Simulation summary

compound	system	functional	remark	log10 of the equilibrium fractional coverage by the intact molecule, ignoring reactions (250 °C)
amorphous SiO2 with 4.1 OH per nm², carrying the product of O-H* + Ru(dmpd)2 → O-Ru(dmpd)* + Hdmpd	H2 adsorbed, at a gas pressure of 10 Pa, in a 1.45 nm² simulation cell	transition-state theory on r2SCAN+rVV10	not checked against measurements; one patch of a glass that a learned potential made; the precursor's own reaction is doubtful; the slab has a lower form	-5.5
amorphous Si3N4 with 4.3 NH2 and 4.3 NH per nm²	HfCl4 adsorbed on a full inhibitor layer of 1,2,4-triazole (bound by triazole + NH2* → C2H2N3* + NH3; 3.4 per nm²), 1.16 nm² cell, gas at 10 Pa	transition-state theory on optB88-vdW//r2SCAN+rVV10	not checked against measurements; one patch of a glass that a learned potential made; the slab has a lower form; with estimated vibrations	-0.1